{"compound": "MgAl2Ge2", "space_group": "P-3m1", "method": "rev-vdW-DF2", "V/N [A^3/atom]": 21}
{"compound": "LiAcPH", "space_group": "P4/nmm", "method": "PBEsol", "V/N [A^3/atom]": 18}
{"compound": "Ti2GaGe3", "space_group": "Amm2", "system": "+0.8% equibiaxial strain in (001)", "method": "HSEsol", "V/N [A^3/atom]": 15}
{"compound": "NaTl2NbSe4", "space_group": "I-42m", "method": "PET-MAD-S 1.6 (machine-learned potential)", "V/N [A^3/atom]": 30}